Computed values

Calculations on Co3TeO6 (R3) with DFT-PBEsol (remark: not the ground state; doubtful) yield a spin polarization near EF of -71.98 %.
Calculations on the point defect B_C (9-fold site) in CrTiC (P-62m) (1-in-9 replacement) with DFT (r2SCAN) yield a spin polarization near EF of -37.93 %, a total spin magnetic moment of the cell of 11.65 μ_B and a maximum local spin moment of 1.473 μ_B.
Calculations on Cr2CoSe4(001) (C2/m) (5.4-Å-thick slab) with DFT-PBEsol (remark: doubtful: the cells may differ in a second way, such as a distortion that only some of them made, so their differences needn't come from the stated change) yield a spin polarization near EF of 6.43 % and a maximum local spin moment of 1.092 μ_B.
With DFT (LDA), we obtain for the (110) surface of Co3Zn (P4/mmm) (3.6 Å film) (remark: doubtful) a spin polarization near EF of -74.38 %.